- the reaction (CH3)3CN* → CH3C(CH3)N* + CH3* on Si-terminated hexagonal MoSi2(10-11): r2SCAN+rVV10//rev-vdW-DF2 (remark: the same calculation in rev-vdW-DF2 missed its lab check) forward activation barrier from the adsorbed reactant 2.08 eV
- the reaction CH2CCH2* → CH2CCH* + H* on Mo(111): rev-vdW-DF2 (remark: this method missed its lab check) forward activation barrier from the adsorbed reactant 0.25 eV, transition-state level on the energy profile, with the gas-phase reactant as zero -2.39 eV
- surface reaction Mo(NH)(OH)(ads) → Mo(NH)(ads) + OH(ads) on Mo/N-terminated β-Mo2N(001): optB88-vdW//rev-vdW-DF2 (remark: the same calculation in rev-vdW-DF2 missed its lab check; the program warned about an electronic state) forward activation barrier from the adsorbed reactant 1.48 eV
- decomposition of surface-bound C2H4 to 2 surface-bound CH2 fragments on cobalt/silicon-terminated CoSi(100): optB88-vdW//rev-vdW-DF2 (remark: the same calculation in rev-vdW-DF2 missed its lab check) forward activation barrier from the adsorbed reactant 1.11 eV, transition-state level on the energy profile, with the gas-phase reactant as zero -0.16 eV
- Br atom transfer from adsorbed AlBrI2 to the Al-terminated Al3Ta(110) surface, leaving AlI2*: RPBE//rev-vdW-DF2 forward activation barrier from the adsorbed reactant 0.28 eV, transition-state level on the energy profile, with the gas-phase reactant as zero -1.28 eV
- H atom transfer from adsorbed SiH2Cl2 to the Si-terminated TaSi2(10-12) surface, leaving SiHCl2*: optB88-vdW//rev-vdW-DF2 (remark: the same calculation in rev-vdW-DF2 missed its lab check) forward activation barrier from the adsorbed reactant 0.05 eV, transition-state level on the energy profile, with the gas-phase reactant as zero -0.68 eV
- the reaction RuCl2* → RuCl* + Cl* on Ru(0001): rev-vdW-DF2 (remark: this method missed its lab check) forward activation barrier from the adsorbed reactant 0.30 eV
- CH2CH* → CH2C* + H* on Ni/Si-terminated NiSi(111): optB88-vdW//rev-vdW-DF2 (remark: the same calculation in rev-vdW-DF2 missed its lab check) forward activation barrier from the adsorbed reactant 2.06 eV
- CH3C(CH3)N(a) → CH3C(CH2)N(a) + H(a) on the Al-terminated (001) face of θ-CuAl2: RPBE//rev-vdW-DF2 forward activation barrier from the adsorbed reactant 0.93 eV
- the reaction Al(CH2CHCH2)(C2H5)* → Al(CH2CHCH2)* + C2H5* on Al/Co-terminated CoAl(110): optB88-vdW//rev-vdW-DF2 (remark: the same calculation in rev-vdW-DF2 missed its lab check) forward activation barrier from the adsorbed reactant 0.99 eV
- I atom transfer from adsorbed SiI2CH2CHCH2 to the Si-terminated CoSi2(111) surface, leaving SiICH2CHCH2*: rev-vdW-DF2 (remark: this method missed its lab check) forward activation barrier from the adsorbed reactant 0.20 eV
- the reaction CH3CH(CH2)OH* → CH3CH(CH)OH* + H* on Rh(111): RPBE//rev-vdW-DF2 forward activation barrier from the adsorbed reactant 0.56 eV
- the reaction CO2* → CO* + O* on Al-terminated Al3Ti(110): optB88-vdW//rev-vdW-DF2 (remark: the same calculation in rev-vdW-DF2 missed its lab check) forward activation barrier from the adsorbed reactant 0.06 eV, transition-state level on the energy profile, with the gas-phase reactant as zero -0.83 eV
- TiNI3* → TiNI2* + I* on N/Ti-terminated TiN(100): rev-vdW-DF2 (remark: this method missed its lab check) forward activation barrier from the adsorbed reactant 0.32 eV
- the reaction C2H4* → 2 CH2* on Al-terminated γ-TiAl(110): rev-vdW-DF2 (remark: this method missed its lab check) forward activation barrier from the adsorbed reactant 0.91 eV, transition-state level on the energy profile, with the gas-phase reactant as zero 0.61 eV
- reaction Ta((CH3)3CN)(N(CH3)2)* → Ta((CH3)3CN)* + N(CH3)2* on N-terminated ε-TaN(10-11): optB88-vdW//rev-vdW-DF2 (remark: the same calculation in rev-vdW-DF2 missed its lab check; only an estimate, as no saddle converged) forward activation barrier from the adsorbed reactant 0.67 eV
- the reaction Mo((CH3)3CN)2(N(CH3)2)2* → Mo(CH3C(CH2)(CH3)N)((CH3)3CN)(N(CH3)2)2* + H* on Si-terminated Mo3Si(110): rev-vdW-DF2 (remark: this method missed its lab check) forward activation barrier from the adsorbed reactant 1.59 eV, transition-state level on the energy profile, with the gas-phase reactant as zero -1.52 eV
- surface reaction Si2H6* → SiH3SiH2* + H* over Ir(111) in the presence of 3.1 adsorbed acac groups per nm², 1.61 nm² cell, acac: acetylacetonate: RPBE//rev-vdW-DF2 (remark: it may split as it lands; the layer has a lower arrangement that the search missed; the barrier may be too high, as the path starts above the reactants' lowest state; the layer rearranges into a higher form than its reference, and a lower one may exist; the search may have missed a lower arrangement of the layer; the saddle is mainly another motion than the bond's breaking; the reactant is unbound in this method, so this means little) forward activation barrier from the adsorbed reactant 1.54 eV
- *CH3CH2CO → *CH3CHCO + *H over Co(0001): r2SCAN+rVV10//rev-vdW-DF2 (remark: the same calculation in rev-vdW-DF2 missed its lab check) forward activation barrier from the adsorbed reactant 0.74 eV
- breakdown of CH3C(N)NCO already adsorbed on copper (111) into CH3CN* and NCO*: RPBE//rev-vdW-DF2 forward activation barrier from the adsorbed reactant 0.62 eV
- reaction Sc(cyclo[C(CH2)CHCHCHCH])(MeCp)* → Sc(MeCp)* + cyclo[C(CH2)CHCHCHCH]* on Al/Sc-terminated Al3Sc(111): r2SCAN+rVV10//rev-vdW-DF2 (remark: the same calculation in rev-vdW-DF2 missed its lab check; DFT didn't follow the whole path) forward activation barrier from the adsorbed reactant 0.73 eV
- elementary step cyclo[CH(SiCl2)CHCHCHCH]* → cyclo[CH(SiCl)CHCHCHCH]* + Cl* over Si-terminated PtSi(011) (lattice parameters b < a < c): RPBE//rev-vdW-DF2 forward activation barrier from the adsorbed reactant 0.27 eV
- splitting of surface-bound H2O into adsorbed OH and one hydrogen adatom on the aluminum-terminated (100) face of RuAl precovered with 20.5 oxygen atoms per square nanometer, supercell area of 1.07 nm²: r2SCAN+rVV10//rev-vdW-DF2 (remark: the same calculation in rev-vdW-DF2 missed its lab check on clean surfaces' barriers; the surface itself rearranges; the layer has a lower arrangement that the search missed; the barrier may be too high, as the path starts above the reactants' lowest state; the layer rearranges into a higher form than its reference, and a lower one may exist; may include a further rebuilding of the surface) forward activation barrier from the adsorbed reactant 2.22 eV
- reaction Ni(acac)2* → Ni(CH3C(O)CHC(CH2)O)(acac)* + H* on Si-terminated NiSi2(111), acac: acetylacetonate: RPBE//rev-vdW-DF2 (remark: a lower path, on which other bonds change too, may exist; the barrier may be too low, as DFT didn't follow the whole path; the reactant is unbound in this method, so this means little) forward activation barrier from the adsorbed reactant 1.83 eV